Computed values

| Compound | Symmetry | Case | Functional | Theoretical widest gap near the Fermi level [eV] | Theoretical gap between filled and empty levels [eV] |
|---|---|---|---|---|---|
| AlGa<sub>6</sub>As<sub>7</sub> | I-4m2 | phosphorus dopant on an arsenic site (site 4 of 4), 1/14 substitution | HSE06 | 1.540 | 1.540 |